Simulation summary

1. orthorhombic molybdenum cobalt nickel silicide (MoCoNiSi6) (Imm2, orthorhombic): PET-OMat-S (machine-learned potential) lowest optical-branch frequency at the BZ center (negative for an imaginary mode) 116.5 cm^-1
2. hexagonal tantalum molybdenum sulfide (TaMo3S8) (P-6m2, hexagonal): GFN1-xTB (tight binding) lowest optical-branch frequency at the BZ center (negative for an imaginary mode) 12.64 cm^-1
3. W2MoO9 (Cmmm): PET-MAD-S 1.6 (machine-learned potential) lowest optical-branch frequency at the BZ center (negative for an imaginary mode) -353.4 cm^-1
4. tetragonal InAl2PAs2 (I-4m2, tetragonal), pressure: 2 GPa: DFT-PBEsol lowest optical-branch frequency at the BZ center (negative for an imaginary mode) 58.82 cm^-1
5. monoclinic Ge4SSe3 (Pm, monoclinic), ε_[100] = +1.2%, uniaxial: rVV10 lowest optical-branch frequency at the BZ center (negative for an imaginary mode) 28.71 cm^-1
6. tetragonal strontium silver silicide (SrAg2Si2) (I4/mmm, tetragonal): DFT-PBEsol lowest optical-branch frequency at the BZ center (negative for an imaginary mode) 91.24 cm^-1
7. rhombohedral NbSi4CGe4 (R3m, rhombohedral): MACE-MPA-0 (machine-learned potential) lowest optical-branch frequency at the BZ center (negative for an imaginary mode) 32.93 cm^-1
8. rhombohedral lutetium aluminum oxide (LuAl3O6) (R3, rhombohedral): DFT-PBE lowest optical-branch frequency at the BZ center (negative for an imaginary mode) 150.5 cm^-1
9. monoclinic Lu2Si2O7 (lutetium pyrosilicate) (C2/m, monoclinic): DFT-r2SCAN lowest optical-branch frequency at the BZ center (negative for an imaginary mode) 90.81 cm^-1
10. monoclinic Cd4STe3 (Pm, monoclinic): DFT-PBE lowest optical-branch frequency at the BZ center (negative for an imaginary mode) -38.27 cm^-1
11. rhombohedral Sb3As (R-3m, rhombohedral): DFT-PBE lowest optical-branch frequency at the BZ center (negative for an imaginary mode) 44.84 cm^-1
12. trigonal KAgI2 (potassium diiodoargentate) (P-3m1, trigonal): DFT (LDA) lowest optical-branch frequency at the BZ center (negative for an imaginary mode) 63.38 cm^-1
13. cubic Cs2GeCl6 (cesium hexachlorogermanate) (Fm-3m, cubic), under biaxial strain of -1.5% in the (001) plane: PET-MAD-S 1.6 (machine-learned potential) lowest optical-branch frequency at the BZ center (negative for an imaginary mode) 54.21 cm^-1
14. rhombohedral lanthanum silver oxide (LaAgO2) (R-3m, rhombohedral), ε_[0001] = +2%, uniaxial: DFT-r2SCAN lowest optical-branch frequency at the BZ center (negative for an imaginary mode) 84.46 cm^-1
15. monoclinic TeSe5 (C2, monoclinic), pressure: 3 GPa: PET-OMAD-S+D3(BJ) (machine-learned potential) lowest optical-branch frequency at the BZ center (negative for an imaginary mode) 47.14 cm^-1
16. tetragonal Co2NBr (P-4m2, tetragonal): DFT-PBEsol lowest optical-branch frequency at the BZ center (negative for an imaginary mode) 85.75 cm^-1
17. AlAs (P63mc), on the lattice of AlP: DFT-PBEsol lowest optical-branch frequency at the BZ center (negative for an imaginary mode) 45.06 cm^-1, direction-averaged optical dielectric constant 9.184; vs experiment: unstrained AlAs (sphalerite, F-43m): electronic permittivity 8.16 (extrapolated to high frequency)
18. CuSeO4 (Cmcm): DFT-PBE lowest optical-branch frequency at the BZ center (negative for an imaginary mode) 32.22 cm^-1
19. Ta2Nb2CrWN6 (P-6): PET-OMat-S (machine-learned potential) lowest optical-branch frequency at the BZ center (negative for an imaginary mode) 139.8 cm^-1
20. trigonal WSeTe (P-3m1, trigonal), under biaxial strain of -1% in the (0001) plane: r²SCAN+D3(BJ) lowest optical-branch frequency at the BZ center (negative for an imaginary mode) 22.43 cm^-1
21. rhombohedral GaS (gallium(II) sulfide) (R-3m, rhombohedral), under biaxial strain of +2.4% in the (0001) plane: r²SCAN+rVV10 lowest optical-branch frequency at the BZ center (negative for an imaginary mode) 75.27 cm^-1
22. wurtzite lithium chloride: MACE-MPA-0+D3(BJ) (machine-learned potential) lowest optical-branch frequency at the BZ center (negative for an imaginary mode) 63.78 cm^-1
23. tetragonal PbSnSSe (P4/mmm, tetragonal), +2% strain along the [110] axis, no transverse cell relaxation: DFT-PBE lowest optical-branch frequency at the BZ center (negative for an imaginary mode) -108.7 cm^-1
24. PtNiCu2 (C2/m), at 3 GPa: EAM (force field) lowest optical-branch frequency at the BZ center (negative for an imaginary mode) 101.4 cm^-1
25. monoclinic Hg4TeSeS2 (Cm, monoclinic): revPBE lowest optical-branch frequency at the BZ center (negative for an imaginary mode) 15.90 cm^-1
26. tetragonal tantalum molybdenum carbide (TaMoC2) (P4/mmm, tetragonal), at the lattice parameters of TaNbC2: PET-OMat-S (machine-learned potential) lowest optical-branch frequency at the BZ center (negative for an imaginary mode) 60.84 cm^-1
27. tetragonal potassium scandium titanium oxide (KScTi2O6) (P4/mmm, tetragonal): DFT-PBEsol lowest optical-branch frequency at the BZ center (negative for an imaginary mode) -265.3 cm^-1
28. rhombohedral zirconium tin sulfide (ZrSn3S8) (R-3m, rhombohedral), ε_[0001] = +1.6%, uniaxial: PET-OMat-S (machine-learned potential) lowest optical-branch frequency at the BZ center (negative for an imaginary mode) 29.56 cm^-1
29. monoclinic Cd3SSeTe (Cm, monoclinic): PET-OMAD-S+D3(BJ) (machine-learned potential) lowest optical-branch frequency at the BZ center (negative for an imaginary mode) 19.88 cm^-1
30. tetragonal In3P2Sb (I-4m2, tetragonal): DFT (LDA) lowest optical-branch frequency at the BZ center (negative for an imaginary mode) 40.88 cm^-1
31. tetragonal hafnium zirconium nitride (Hf2Zr3N5) (I4/mmm, tetragonal): MACE-MPA-0 (machine-learned potential) lowest optical-branch frequency at the BZ center (negative for an imaginary mode) 72.52 cm^-1
32. monoclinic intermetallic Fe3Pd (C2/m, monoclinic): EAM (force field) lowest optical-branch frequency at the BZ center (negative for an imaginary mode) 80.36 cm^-1